We ran PBE+D3 on CdHgSe2 in P-4m2 (remark: doubtful) and found that its Voigt–Reuss–Hill shear modulus is 11.60 GPa, its polycrystalline Young's modulus (Hill) is 32.25 GPa, its νH is 0.391, its polycrystalline longitudinal sound velocity is 3.107 km/s, its isotropic aggregate VS is 1.317 km/s and its Debye characteristic temperature from elastic data is 143.9 K.
When Ni₂CoFe in Pmma is calculated with MACE-MPA-0 (machine-learned potential), the Voigt–Reuss–Hill shear modulus is 92.85 GPa, the polycrystalline Young's modulus (Hill) is 239.7 GPa, the νH is 0.291, the polycrystalline longitudinal sound velocity is 6.051 km/s, the isotropic aggregate VS is 3.287 km/s and the Debye characteristic temperature from elastic data is 487.8 K.
We ran EAM (force field) on hcp Ni in P63/mmc and found that its Voigt–Reuss–Hill shear modulus is 69.14 GPa, its polycrystalline Young's modulus (Hill) is 181.0 GPa, its structural energy difference ΔE relative to the fcc phase is 22.13 meV atom⁻¹, its νH is 0.309, its polycrystalline longitudinal sound velocity is 5.300 km/s and its isotropic aggregate VS is 2.787 km/s. When Ni (Fm-3m) is measured, the shear modulus is 77 GPa (annealed), the Young's modulus is 210 GPa (298 K), the longitudinal speed of sound is 5480 m/s and the transverse speed of sound is 2960 m/s, or 2.96 km/s (from measured elastic properties). When Ni (fcc, Fm-3m) is measured, the Poisson's ratio is 0.31 (298 K).
We ran MACE-MPA-0 (machine-learned potential) on VTaN₂ in Amm2 and found that its Voigt–Reuss–Hill shear modulus is 124.1 GPa and its polycrystalline Young's modulus (Hill) is 326.8 GPa.
We ran optB88-vdW on 2H-Si₀.₅Ge₀.₅ and found that its Voigt–Reuss–Hill shear modulus is 55.28 GPa, its polycrystalline Young's modulus (Hill) is 131.7 GPa and its relative total energy (P3m1 phase taken as zero) is 17.39 meV atom⁻¹.
We ran PET-OMat-S (machine-learned potential) on PdPtSi₂ in P2₁ and found that its Voigt–Reuss–Hill shear modulus is 64.75 GPa, its polycrystalline Young's modulus (Hill) is 170.8 GPa, its νH is 0.319, its polycrystalline longitudinal sound velocity is 5.000 km/s, its isotropic aggregate VS is 2.576 km/s and its Debye characteristic temperature from elastic data is 346.5 K.
When NaCl-type gallium mononitride is calculated with GGA-PBE, the Voigt–Reuss–Hill shear modulus is 139.3 GPa, the polycrystalline Young's modulus (Hill) is 340.9 GPa, the C11 is 311.9 GPa, the C12 is 152.5 GPa and the C44 is 202.3 GPa. Measurements on GaN (P63mc) find a Young's modulus of 294 GPa. Measurements on GaN (wurtzite, P63mc) find a shear modulus of 121 GPa (single crystal, indentation).
We ran MACE-MPA-0 (machine-learned potential) on Sn₂PbBaO₆ in P4/mmm and found that its Voigt–Reuss–Hill shear modulus is 79.00 GPa, its polycrystalline Young's modulus (Hill) is 198.8 GPa, its C11 is 241.8 GPa, its C12 is 85.83 GPa, its C13 is 82.46 GPa and its C33 is 248.3 GPa.
We ran MACE-MPA-0 (machine-learned potential) on Hf₂PbBaO₆ in Pmm2 and found that its Voigt–Reuss–Hill shear modulus is 79.10 GPa, its polycrystalline Young's modulus (Hill) is 202.4 GPa, its νH is 0.279, its polycrystalline longitudinal sound velocity is 5.366 km/s, its isotropic aggregate VS is 2.969 km/s and its Debye characteristic temperature from elastic data is 401.5 K.
When Cd₂SnSe₂Te in Immm is calculated with MACE-MPA-0 (machine-learned potential), the Voigt–Reuss–Hill shear modulus is 20.76 GPa, the polycrystalline Young's modulus (Hill) is 54.14 GPa, the νH is 0.304, the polycrystalline longitudinal sound velocity is 3.361 km/s, the isotropic aggregate VS is 1.784 km/s and the Debye characteristic temperature from elastic data is 198.6 K.
We ran SevenNet-0 (machine-learned potential) on TaHgO₃ in Pm3̄m and found that its Voigt–Reuss–Hill shear modulus is 61.27 GPa, its polycrystalline Young's modulus (Hill) is 164.6 GPa, its C11 is 312.6 GPa, its C12 is 106.2 GPa, its C44 is 42.62 GPa and its νH is 0.343.
We ran SevenNet-l3i5 (machine-learned potential) on Ni₂PI in Pmn2₁ and found that its Voigt–Reuss–Hill shear modulus is 18.26 GPa, its polycrystalline Young's modulus (Hill) is 50.57 GPa, its νH is 0.385, its polycrystalline longitudinal sound velocity is 3.939 km/s, its isotropic aggregate VS is 1.704 km/s and its Debye characteristic temperature from elastic data is 218.0 K.
When MoTiNa₂O₆ in P4/mmm is calculated with MACE-MPA-0 (machine-learned potential), the Voigt–Reuss–Hill shear modulus is 93.39 GPa, the polycrystalline Young's modulus (Hill) is 236.4 GPa, the C11 is 366.6 GPa, the C12 is 79.48 GPa, the C13 is 79.86 GPa and the C33 is 304.9 GPa.
We ran MACE-MPA-0 (machine-learned potential) on GaSc₂N₃ in P3̄m1 and found that its Voigt–Reuss–Hill shear modulus is 114.7 GPa, its polycrystalline Young's modulus (Hill) is 289.6 GPa, its C11 is 394.0 GPa, its C12 is 130.1 GPa, its C13 is 93.87 GPa and its C33 is 406.4 GPa.
We ran GFN1-xTB (tight binding) on CuAu-ordered In₀.₅Ga₀.₅P in P4̄m2 and found that its Voigt–Reuss–Hill shear modulus is 32.98 GPa, its polycrystalline Young's modulus (Hill) is 85.88 GPa, its C11 is 122.8 GPa, its C12 is 36.43 GPa, its C13 is 57.20 GPa and its C33 is 102.8 GPa.
When ordered GaTe₀.₅Se₀.₅ in P6̄m2 is calculated with PBE+D3(BJ), the Voigt–Reuss–Hill shear modulus is 17.82 GPa, the polycrystalline Young's modulus (Hill) is 44.40 GPa, the C11 is 80.00 GPa, the C12 is 20.50 GPa and the C13 is 10.43 GPa.